Calculations on V₂CSb in R3̄m with DFT (r2SCAN) yield a real part of the dielectric function at 633 nm of -8.2 and an imaginary part of the dielectric constant at a wavelength of 633 nm of 23. With DFT (r2SCAN), we obtain for Sr₂Cu₄Ge₃Si in P4̄m2 a real part of the dielectric function at 633 nm of -8.8 and an imaginary part of the dielectric constant at a wavelength of 633 nm of 8.7. Calculations on Zr₆AgAl in I4/mmm with DFT (r2SCAN) yield a real part of the dielectric function at 633 nm of -6.0 and an imaginary part of the dielectric constant at a wavelength of 633 nm of 21. With DFT (r2SCAN), we obtain for Ca2Ga2Si in C2/m a real part of the dielectric function at 633 nm of 7.3 and an imaginary part of the dielectric constant at a wavelength of 633 nm of 17.